DFT results

Calculations on Zr4Co7Ge6 (Im-3m) (+2.4% biaxial strain in the (111) plane) with r2SCAN meta-GGA yield an electronic density of states near the Fermi level (within about 0.4 eV) of 0.501 states/eV per atom. Calculations on Ta2MoSe8 (Cmmm) with r2SCAN+rVV10 yield an electronic density of states near the Fermi level (within about 0.4 eV) of 0.551 states/eV per atom.